DFT results

compound	case	theory	remark	result
O vacancy near the amorphous Al2O3/amorphous InGaZnO4 interface	1.5 Å into the a-InGaZnO4 from interface 1	r²SCAN	one site in one model; one charge is only metastable; the glass itself may hold the carrier; the carrier is trapped on other atoms nearby; the same calculation in HSE06 missed its lab check	transition level above valence band of amorphous InGaZnO4 (+1/0) 1.66 eV
near-interface C_O in a-SiO2/a-InGaZnO4 (model 2)	6.6 Å into the a-InGaZnO4 from interface 1	r²SCAN	one site in one model; a metastable level in HSE06; the glass itself may hold the carrier; the same calculation in HSE06 missed its lab check	transition level above valence band of amorphous InGaZnO4 (-1/-2) 1.44 eV
O vacancy near the amorphous HfO2/amorphous InGaZnO4 interface	site in the amorphous InGaZnO4 film, 2.8 Å off interface 2, bonds to 1 gallium, 2 indium and 1 zinc	TASK	one site in one model; one charge is only metastable; the glass itself may hold the carrier; the defect moves or rebonds away from this site; not converged with the cell's size; a lower structure may be missing; the same calculation in HSE06 missed its lab check	transition level above valence band of amorphous InGaZnO4 (+2/0) 2.62 eV